With LAK, we obtain for orthorhombic Rb₃Na₂SiP₃ (Cmce, No. 64) an E_f of -0.54 eV atom⁻¹. With r²SCAN, we obtain for orthorhombic Sr₂ScO₃ (Immm, No. 71) an E_f of -3.04 eV atom⁻¹. Calculations on orthorhombic CaB₂H₈ (Pmna, No. 53) with r²SCAN yield an E_f of -0.17 eV atom⁻¹. With r²SCAN, we obtain for rhombohedral Ni₃Pd₂ (R3̄m, No. 166) an E_f of 0.06 eV atom⁻¹.